Calculated properties

Within r2SCAN meta-GGA, a random alloy of Ag0.25Cu1.75CdGeS4 [Pmn21] is found to have an E_form of -0.51 eV atom⁻¹. Within r2SCAN meta-GGA, Zn4SeS3 [R3m] is found to have an E_form of -0.94 eV atom⁻¹. Within r2SCAN meta-GGA, V2S3 [P21/m] is found to have an E_form of -1.22 eV atom⁻¹. Within r2SCAN meta-GGA, a random alloy of Cu0.75Ag0.25GaS2 [I-42d] is found to have an E_form of -0.68 eV atom⁻¹.